Compound  Case  Method  Remark  Molybdenum 3d5/2 electron binding energy below the Fermi level after calibration against a single experimental peak [eV]  Molybdenum 3d5/2 core-electron binding energy shift (ΔCEBE) from the same level in the substrate [eV]
bare Mo(110)  surface Mo atom (bonded to 10 Mo, and to 2 Cl of the adsorbate; 0.1 Å above the adsorbate-free surface's top heavy atom) beside reacted SiCl2 (split into Si (on Mo) and 2 × Cl (on Mo)), coverage 0.89 per nm²  RPBE ΔSCF on r2SCAN+rVV10 geometries  its lab check passed, but had no case like this; other products may be lower  227.80  -0.09